{"formula": "GaIn3N4", "sg": "P-43m", "xc": "DFT-r2SCAN", "volume [Å^3/atom]": 14}